{"formula": "α-quartz SiO2", "sg": "P3221", "case": "interstitial B, net spin 1 μB at charge +2 and 0 μB at charge +1, in a metastable form at charge +2", "xc": "HSE06", "remark": "one charge is never the lowest (negative U)", "transition level above valence band (+2/+1) [eV]": 1.19, "transition level below conduction band (+2/+1) [eV]": 6.63}
{"formula": "AlN", "case": "Se at the N position (SeN), net spin 0 μB at charge +1 and 1 μB at charge 0", "xc": "HISS", "remark": "this method missed its lab check", "transition level above valence band (+1/0) [eV]": 5.78, "transition level below conduction band (+1/0) [eV]": 0.83}
{"formula": "inverse spinel Zn₂SnO₄", "sg": "P4₁22, No. 91", "case": "As interstitial defect (Asᵢ)", "xc": "G₀W₀@r²SCAN + r²SCAN relaxation energies", "remark": "a lower state may be missing; the guest may have taken a host atom's site; an unsure finite-size correction; the host's gap may be too narrow; not converged with the cell's size; not checked against measurements", "transition level above valence band (+5/+3) [eV]": 1.59}
{"formula": "zircon-type ZrSiO₄", "case": "Ta interstitial defect (Taᵢ)", "xc": "DD-RSH-CAM", "remark": "a lower state may be missing; spin-orbit coupling matters here, and is left out; less sure for a partly filled d or f shell; an unsure finite-size correction; a charge may not be stable; this method missed its lab check", "transition level above valence band (+5/+4) [eV]": 3.77, "transition level below conduction band (+5/+4) [eV]": 4.23}
{"formula": "MgAl₂O₄ spinel", "sg": "Fd3̄m, No. 227", "case": "Sb at the Mg position (SbMg)", "xc": "r²SCAN with HSE06 band edges", "remark": "the host's gap may be too narrow", "transition level above valence band (+2/+1) [eV]": 2.78, "transition level below conduction band (+2/+1) [eV]": 4.40, "transition level above valence band (+1/0) [eV]": 5.54, "transition level below conduction band (+1/0) [eV]": 1.65, "transition level above valence band (0/-1) [eV]": 6.35, "transition level below conduction band (0/-1) [eV]": 0.83}
{"formula": "free-standing SnO monolayer with an Al adatom", "xc": "dielectric-dependent range-separated hybrid r²SCAN", "remark": "the defect holds the carrier little better than the perfect sheet does; the same atoms are lower as another defect; an unsure charge correction; such values missed their lab check", "transition level above valence band (-1/-2) [eV]": 5.14, "transition level below conduction band (-1/-2) [eV]": 0.48, "transition level relative to the vacuum level (-1/-2) [eV]": -1.91}
{"formula": "HfZrO4", "sg": "Pc", "case": "Sr on Hf's site, net spin 2 μB at charge +2 and 1 μB at charge +1", "xc": "HISS", "remark": "the same atoms are lower as another defect; the host itself traps this carrier about as well; this method missed its lab check", "transition level above valence band (+2/+1) [eV]": 1.02, "transition level below conduction band (+2/+1) [eV]": 5.48}
{"formula": "monoclinic ZrO₂", "case": "Nb-vacancy pair (NbZr–VZr), in its lowest form at each charge", "xc": "r²SCAN", "remark": "its two charges lie on unlike sites or axes; not checked against measurements", "transition level above valence band (-3/-4) [eV]": 4.04, "pressure coefficient of the transition level's height above the valence band (-3/-4) [meV/GPa]": 33, "pressure coefficient of the transition level's depth below the conduction band (-3/-4) [meV/GPa]": -32}
{"formula": "Ge", "case": "Al-S pair (AlGe–SGe), net spin 1 μB at charge 0 and 0 μB at charge -1", "xc": "HISS", "remark": "it has rearranged away from the named sites; this method missed its lab check", "transition level above valence band (0/-1) [eV]": 0.86, "transition level below conduction band (0/-1) [eV]": 0.21}
{"formula": "2H-WS₂", "sg": "P6₃/mmc, No. 194", "case": "Ta at the W position (TaW)", "xc": "HSE06", "remark": "spin-orbit coupling matters here, and is left out; may be too deep; less sure for a partly filled d or f shell; this method missed its lab check", "transition level above valence band (0/-1) [eV]": 0.11}
{"formula": "GaN", "case": "Cd-Zn pair (CdGa–ZnGa), net spin 1 μB at charge -1 and 0 μB at charge -2, in a metastable form at charge -2", "xc": "HSE06", "remark": "the pair isn't bound at some charges", "transition level above valence band (-1/-2) [eV]": 1.26, "transition level below conduction band (-1/-2) [eV]": 1.95}
{"formula": "monoclinic Ga₂O₃", "case": "Ti-vacancy pair (TiGa–VO), on the Ga site with 6 O neighbours at a mean 2.00 Å and the O site with 3 Ga neighbours at a mean 1.87 Å, net spin 0 μB at charge +1 and 1 μB at charge 0", "xc": "DD-r²SCAN", "remark": "the pair isn't bound at some charges", "transition level above valence band (+1/0) [eV]": 3.79, "transition level below conduction band (+1/0) [eV]": 1.75}
{"formula": "wurtzite BeO", "case": "Ta at the Be position (TaBe)", "xc": "G₀W₀@r²SCAN + r²SCAN relaxation energies", "remark": "spin-orbit coupling matters here, and is left out; less sure for a partly filled d or f shell; a charge may not be stable; the host's gap may be too narrow; not converged with the cell's size; not checked against measurements", "transition level above valence band (-1/-2) [eV]": 9.03}
{"formula": "HfSiO₄", "sg": "I4₁/amd, No. 141", "case": "Nb at the Si position (NbSi)", "xc": "DD-RSH-CAM", "remark": "less sure for a partly filled d or f shell; an unsure finite-size correction; the carriers may be the host's own; a charge may not be stable; this method missed its lab check", "transition level above valence band (-4/-5) [eV]": 8.10, "transition level below conduction band (-4/-5) [eV]": 0.79}
{"formula": "ferroelectric LiNbO₃", "case": "Br at the O position (BrO)", "xc": "HSE06", "remark": "a lower state may be missing; the host's gap is unsure; this method missed its lab check", "transition level above valence band (+5/+1) [eV]": 1.75, "transition level below conduction band (+5/+1) [eV]": 3.38}
{"formula": "m-HfO₂", "case": "Y-vacancy pair (YHf–VO), in its lowest form at each charge", "xc": "DD-r²SCAN", "remark": "its two charges lie on unlike sites or axes; not checked against measurements", "transition level above valence band (0/-1) [eV]": 5.04, "pressure coefficient of the transition level's height above the valence band (0/-1) [meV/GPa]": 4, "pressure coefficient of the transition level's depth below the conduction band (0/-1) [meV/GPa]": 4}